[r2SCAN meta-GGA] Fe₂B₃ (space group P6₃/mmc): E_form = -0.04 eV atom⁻¹
[r2SCAN meta-GGA] MgKP (space group P4/nmm): calculated band-gap energy = 2.29 eV
[r2SCAN+rVV10] alpha-zirconium nitride chloride: net spin moment = 0.00 μ_B/atom
[HSE06 hybrid DFT] Nb₂SrBa₃O₉ (space group P6₃/mmc): calculated minimum vertical gap between the valence and conduction bands = 4.96 eV